Calculations on monoclinic KSb₅S₈ [Pc] with r2SCAN yield an enthalpy of formation of -0.48 eV/atom. Calculations on ilmenite NiTiO3 [R-3] with HSEsol yield an enthalpy of formation of -2.58 eV/atom. In experiments on NiTiO3 (R-3), the formation enthalpy is -1201 kJ/mol (298 K).